Calculated properties

HISS predicts that chlorine substituting for oxygen in amorphous InGaZnO4 generated with a cooling rate of 3 K/ps (O site, original bond lengths Ga–O 1.85 Å, Zn–O 1.96 Å, In–O 2.16 and 2.38 Å) (remark: a learned potential made the glass; not checked against measurements; one site in one model) has a reaction energy ΔE for V_O (charge 0) + ½Cl2 → filled site (charge +1) with EF at the conduction band minimum (negative if favourable) of -0.59 eV and a reaction energy ΔE for V_O (charge +2) + ½Cl2 → filled site (charge +1) with EF at the conduction band minimum (negative if favourable) of -2.85 eV.